First-principles data

Crystal; Symmetry; Theory; Remark; Ratio of bulk to shear moduli (K/G); Longitudinal sound velocity vL [km s⁻¹]; Speed of sound (transverse waves) [km s⁻¹]; Average elastic wave velocity vm [km s⁻¹]; Debye temperature (ΘD) [K]; Lower limit of lattice thermal conductivity [W m⁻¹ K⁻¹]
Sn2Cu4TiSc; P4/mmm; DFT (r2SCAN); metallic, and in good metals electrons carry most of the heat; 2.55; 4.79; 2.43; 2.72; 324; 0.86
Na3Br2Cl; Immm; r²SCAN+rVV10; -; 1.66; 3.93; 2.27; 2.52; 259; 0.56